Compound  Symmetry  experiment  Functional  Result
Ga3NiYCa  No. 8  -  r²SCAN  modulus of rigidity (G) 43 GPa; Young's modulus of elasticity 108 GPa
Mo2V4N7  No. 186  -  r²SCAN  crystallographic density Dx 6.99 g/cm³; energy relative to competing phases 68 meV atom⁻¹; cohesive energy 5.85 eV atom⁻¹; electronic density of states at the Fermi level N(EF) 0.22 per eV per atom
Zn3SbTe2 (312) surface  No. 44  -  r2SCAN+rVV10  γ_surf 0.4 J/m2
SiC (silicon carbide)  No. 160  SiC (3C, F-43m): smallest direct gap = 6.0 eV (298 K)  HSE06  computed minimum direct band gap 3.96 eV
Nb2Ba2O7 (100) surface  No. 74  -  r2SCAN+rVV10  γ_surf 1.0 J/m2
Sr8SiBi2Te3  C2  -  r2SCAN+rVV10  modulus of rigidity (G) 21 GPa; Young's modulus of elasticity 53 GPa
Al6Be8Mg3GeSiN16  No. 156  -  r²SCAN  net magnetization 0.0 μB/atom
TlHg2I  No. 63  -  r2SCAN+rVV10  formation energy -0.3 eV atom⁻¹
Nb7PdKO19  No. 7  -  r²SCAN  modulus of rigidity (G) 75 GPa; Young's modulus of elasticity 192 GPa
Ru3Zr4Si  No. 229  -  r²SCAN  crystallographic density Dx 8.23 g/cm³; cohesive energy 6.36 eV atom⁻¹; electronic density of states at the Fermi level N(EF) 0.795 per eV per atom
Ho2PbTe4  No. 62  -  r²SCAN  crystallographic density Dx 7.27 g/cm³; energy relative to competing phases 38 meV atom⁻¹
BaSe3S4  P3  -  r2SCAN+rVV10  formation energy -0.6 eV atom⁻¹
spinel cadmium aluminate  No. 227  -  r²SCAN  crystallographic density Dx 5.21 g/cm³; cohesive energy 5.50 eV atom⁻¹
Co8Li8C32O31Se  No. 160  -  r²SCAN  formation energy -0.8 eV atom⁻¹
Li4Ge(C6H4O2N)(C6H4O3N)3·4H2O  No. 1  -  r2SCAN+D4  bulk modulus B 20 GPa
Mg2IrSi  R3m  -  optB86b-vdW  net magnetization 0.0 μB/atom
Mn4Rh3Pd2Cd3  P4/mmm  -  r²SCAN  formation energy -0.4 eV atom⁻¹
ZnGa4SnSi3O15  P21/m  -  HSE06  computed minimum direct band gap 4.08 eV; computed band gap with SOC 4.07 eV; crystallographic density Dx 4.59 g/cm³; energy relative to competing phases 73 meV atom⁻¹
Mo4ZrC4  No. 12  -  PBE0  formation energy -0.2 eV atom⁻¹
GeTa4Mo4Se15  No. 8  -  r²SCAN  formation energy -0.7 eV atom⁻¹
Pd15La4Na  No. 166  -  r²SCAN  crystallographic density Dx 10.01 g/cm³; energy relative to competing phases 43 meV atom⁻¹; cohesive energy 4.57 eV atom⁻¹; electronic density of states at the Fermi level N(EF) 0.35 per eV per atom
Au3Sr2  No. 166  -  r2SCAN+rVV10  ⟨γ⟩_Wulff 0.57 J/m2; area fraction of the dominant facet family in the Wulff shape 43 %; Wulff shape flatness 2.35; elongation of the Wulff shape 1; sphericity of the Wulff shape 0.84; formation energy of a 5-nanometer particle -0.532 eV atom⁻¹
Na4MgGa2SnO8  P2/m  -  r2SCAN+rVV10  formation energy -2.2 eV atom⁻¹
TlNa9Cl10  No. 65  -  HSE06  computed Eg 3.2 eV